Calculated properties

| formula | system | theory | remark | Φ_bare [eV] |
|---|---|---|---|---|
| adsorbate-free Cu(111) surface | ordered monolayer of the thiol C11H22S (R-SH → RS* + ½ H2, R = undec-10-enyl), grafting density 3.64 molecules/nm², 1 per simulation cell | r2SCAN+rVV10 on rev-vdW-DF2 geometries | not checked against measurements | 4.95 |